F diffusing interstitially in TiTaN2 (space group I4_1/amd) was studied in r2SCAN (remark: not checked against measurements; the real crystal is probably full of vacancies, unlike this ideal one), where its 3D migration energy barrier E_m without zero-point correction equals 1.06 eV and its migration energy for three-dimensional diffusion including zero-point energy equals 1.06 eV.
Within PBEsol on rescaled r2SCAN geometries, S migration by the interstitial mechanism in TiSi (space group Pnma) (remark: not checked against measurements) is found to have a 3D migration energy barrier E_m without zero-point correction of 2.30 eV and a 3D diffusion barrier with r2SCAN zero-point correction of 2.28 eV.
P diffusing interstitially in VSi2 (space group P6_222) (the diffusing phosphorus pushes a host silicon atom off its site and takes its place along the way) was studied in RPBE on rescaled r2SCAN geometries (remark: not checked against measurements; a lower path may have been missed), where its 3D migration energy barrier E_m without zero-point correction equals 1.26 eV and its 3D diffusion barrier with r2SCAN zero-point correction equals 1.23 eV.
Ar diffusing interstitially in Ti2N (space group P4_2/mnm) was studied in r2SCAN (remark: not checked against measurements; in at least one functional the barrier is too small to resolve), where its 3D migration energy barrier E_m without zero-point correction equals 2.55 eV and its migration energy for three-dimensional diffusion including zero-point energy equals 2.54 eV.
Within RPBE on rescaled r2SCAN geometries, Cl diffusing interstitially in VN (space group P-6m2) (resting state: Cl_N + kicked-out N) (remark: not checked against measurements; the lowest interstitial has a host atom off its site, which may take a high barrier to reach; in the undisturbed crystal it would dissolve less, bind to vacancies much more strongly and perhaps move faster; the small cell strains the interstitial, raising its energy; the small cell strains the saddle, raising its energy; a lower path may have been missed) is found to have a 3D migration energy barrier E_m without zero-point correction of 4.84 eV and a 3D diffusion barrier with r2SCAN zero-point correction of 4.82 eV.
I migration by the interstitial mechanism in IrO2 (space group P42/mnm) was studied in PBEsol on rescaled r2SCAN geometries (remark: not checked against measurements; the small cell strains the interstitial, raising its energy; in at least one functional the barrier is too small to resolve; reaching this path from the most stable site may cost more), where its 3D migration energy barrier E_m without zero-point correction equals 1.20 eV and its 3D diffusion barrier with r2SCAN zero-point correction equals 1.18 eV.
Cl diffusing interstitially in TaSi2 (space group P6_222) was studied in PBEsol on rescaled r2SCAN geometries (remark: not checked against measurements), where its 3D migration energy barrier E_m without zero-point correction equals 0.90 eV and its 3D diffusion barrier with r2SCAN zero-point correction equals 0.89 eV.
Br diffusing interstitially in Ni2Al3 (space group P-3m1) (resting state: Br_Ni + kicked-out Ni) was studied in PBEsol on rescaled r2SCAN geometries (remark: not checked against measurements; the lowest interstitial has a host atom off its site, which may take a high barrier to reach; reaching this path from the most stable site may cost more), where its 3D migration energy barrier E_m without zero-point correction equals 2.59 eV and its 3D diffusion barrier with r2SCAN zero-point correction equals 2.58 eV.
F diffusing interstitially in RuO2 (space group P4_2/mnm) was studied in RPBE on rescaled r2SCAN geometries (remark: not checked against measurements; run without spin, though r2SCAN would give the crystal moments; an unconverged hop may be higher; a lower path may have been missed), where its 3D migration energy barrier E_m without zero-point correction equals 0.76 eV and its 3D diffusion barrier with r2SCAN zero-point correction equals 0.74 eV.
Within RPBE on rescaled r2SCAN geometries, O diffusing interstitially in NbSi2 (space group P6_222) (remark: not checked against measurements; reaching this path from the most stable site may cost more) is found to have a 3D migration energy barrier E_m without zero-point correction of 0.72 eV and a 3D diffusion barrier with r2SCAN zero-point correction of 0.71 eV.
Br diffusing interstitially in Ni (space group Fm-3m) (FM spin configuration) was studied in RPBE (remark: not checked against measurements; the small cell strains the interstitial, raising its energy; the small cell strains the saddle, raising its energy), where its 3D migration energy barrier E_m without zero-point correction equals 0.47 eV and its migration energy for three-dimensional diffusion including zero-point energy equals 0.47 eV.
I migration by the interstitial mechanism in RhSi (space group Pnma) (at rest I takes a site of Si and pushes that atom out) was studied in r2SCAN+rVV10 on rescaled r2SCAN geometries (remark: not checked against measurements; the lowest interstitial has a host atom off its site, which may take a high barrier to reach; the small cell strains the interstitial, raising its energy; the small cell strains the saddle, raising its energy; a lower path may have been missed), where its 3D migration energy barrier E_m without zero-point correction equals 3.24 eV and its 3D diffusion barrier with r2SCAN zero-point correction equals 3.22 eV.
N diffusing interstitially in HfB2 (space group P6/mmm) was studied in RPBE on rescaled r2SCAN geometries (remark: not checked against measurements; a lower path may have been missed), where its 3D migration energy barrier E_m without zero-point correction equals 1.39 eV and its 3D diffusion barrier with r2SCAN zero-point correction equals 1.37 eV.
Within RPBE on rescaled r2SCAN geometries, S migration by the interstitial mechanism in W (space group Pm-3n) (remark: not checked against measurements) is found to have a 3D migration energy barrier E_m without zero-point correction of 0.86 eV and a 3D diffusion barrier with r2SCAN zero-point correction of 0.83 eV.